Calculations on NiMn3 (I4/mmm) with PBEsol+SOC yield a magnetic moment per atom of 0.31 μB/atom.
Calculations on Co2KSe2 (I4/mmm) with PBEsol+SOC yield a magnetic moment per atom of 0.35 μB/atom.